the gas-phase dissociative electron attachment e⁻ + MoF3Cl2 → MoF3Cl + Cl⁻ | PBE0-D3(BJ)//ωB97X-D3(BJ) (remark: not checked against measurements) | thermochemical threshold at 0 K -1.08 eV
α-Al2O3 (R-3c), Ga on Al's site, charge +1, spin 1/2, about C1 symmetry, nucleus: O with 3 Al at 1.87 to 1.95 Å and 1 Ga at 2.04 Å, 2.67 Å from the atom with the most spin | DD-PBE0 on HSE06 geometries | isotropic hyperfine interaction with the oxygen-17 nucleus -2.04 MHz | axial component of the ¹⁷O hyperfine tensor, (A∥ − A_iso)/2 -4.07 MHz | oxygen-17 quadrupole coupling constant (QCC) 2.52 MHz | spin-up minus spin-down electron count in the atom's Voronoi cell 0.020 electrons
the gas-phase dissociation SiCl2(OSiMe3) → SiCl(OSiMe3) + Cl | r2SCAN-D4//ωB97X-D3(BJ) (remark: not checked against measurements) | BDE at 0 K 3.10 eV
bare ruthenium(0001), reaction RuO4 → RuO3* + O* at a full inhibitor layer of HCOOH (bound by HCOOH → CHO2* + ½ H2; 7.6 per nm²), 1.57 nm² surface unit cell | r2SCAN+rVV10 (remark: not checked against measurements; other bonds change too) | energy change of reaction from isolated reactants to adsorbed products -1.28 eV